Simulation summary

When Ni on Al's site in wurtzite AlN (space group P63mc) (charge -1, spin 1, about Cs symmetry, nucleus: Al with 4 N at 1.86 to 1.90 Å, 3.04 Å from the atom with the most spin) is calculated with PBEsol on HSE06 geometries (remark: the isotropic part lacks core polarization), the isotropic ²⁷Al HFCC is 4.04 MHz and the ²⁷Al dipolar hyperfine coupling b (A<sub>∥</sub> = a<sub>iso</sub> + 2b) is 0.72 MHz.
We ran r2SCAN on HSE06 geometries on the point defect Pd<sub>Al</sub> in sapphire (Al<sub>2</sub>O<sub>3</sub>) (charge 0, spin 1/2, about C1 symmetry, nucleus: Al with 6 O at 1.85 to 1.98 Å, 2.81 Å from the atom with the most spin) (remark: the isotropic part lacks core polarization) and found that its isotropic ²⁷Al HFCC is -5.36 MHz and its ²⁷Al dipolar hyperfine coupling b (A<sub>∥</sub> = a<sub>iso</sub> + 2b) is 0.62 MHz.